Simulation summary

compound	symmetry	system	functional	remark	result
PbZn<sub>3</sub>Te<sub>4</sub>	P-43m	-	WC	-	V/N 32.0 A^3/atom
AlAg<sub>2</sub>NaCl<sub>6</sub>	Fm-3m	-	HSE06	doubtful	harmonic mean of the directional hole effective masses 1.500 m_0
AuGeSb	F-43m	-	HSE06	-	V/N 23.4 A^3/atom
CdHgS2	P4/mmm	-	r²SCAN	-	lattice parameter a 3.887 Å; unit-cell parameter c 5.499 Å; mass density 7.539 g/cm³; mean NN distance 2.748 Å
WZr<sub>6</sub>Sb<sub>2</sub>	P-62m	-	GGA-PBEsol	-	DOS within ~0.2 eV of E<sub>F</sub> 0.743 states/eV per atom; Voigt–Reuss–Hill shear modulus 50.58 GPa; VRH Young's modulus 133.2 GPa; single-crystal elastic constant C11 184.2 GPa; single-crystal elastic constant C12 112.2 GPa; single-crystal elastic constant C13 86.42 GPa
Co<sub>3</sub>Fe<sub>3</sub>Mn<sub>2</sub>Hf<sub>4</sub>	P-1	-	r²SCAN	-	DOS within ~0.4 eV of E<sub>F</sub> 0.676 states/eV per atom; DOS spin polarization near E<sub>F</sub> -19.41 %; maximum spin magnetic moment on a single atom 2.598 Bohr magnetons
Gd<sub>3</sub>O<sub>2</sub>F<sub>4</sub>	I4/mmm	-	r²SCAN	-	magnetic moment 2.41 Bohr magnetons per atom
Pd<sub>5</sub>TiSi	P4/mmm	-	GGA-PBEsol	-	V/N 14.7 A^3/atom
Ag4CuCl5	R3m	-	MACE-MPA-0 (machine-learned potential)	without LO-TO splitting	maximum zone-center phonon frequency (no LO-TO splitting) 232 cm⁻¹
CuCoBa<sub>2</sub>N	P4/mmm	-	PET-OMat-S (machine-learned potential)	-	formation energy from the elements -0.24 eV per atom
Co3AgAl4	P4/mmm	at 1.5 GPa	GGA-PBEsol	-	DOS within ~0.2 eV of E<sub>F</sub> 0.489 states/eV per atom
Bi<sub>2</sub>Au<sub>4</sub>Ca	R-3m	-	GGA-PBEsol	-	formation energy from the elements -0.19 eV per atom
Ti8C2N3	C2/m	+1.5% biaxial strain in the (001) plane	GFN1-xTB (tight binding)	-	ΔE vs. the undeformed cell 5.895 meV per atom; average in-plane stress (σ<sub>xx</sub> + σ<sub>yy</sub>)/2 (tensile > 0) 4.849 GPa
Ta<sub>2</sub>Sc<sub>4</sub>O<sub>11</sub>	P-1	-	HSE12s	-	theoretical bandgap energy 5.50 eV
TiSrH<sub>4</sub>	R-3m	-	PET-MAD-S 1.6 (machine-learned potential)	without LO-TO splitting	maximum zone-center phonon frequency (no LO-TO splitting) 1368 cm⁻¹
ZnAsP	C2	-	BEEF-vdW	doubtful: it includes the strain energy of another functional's geometry	formation energy from the elements 0.09 eV per atom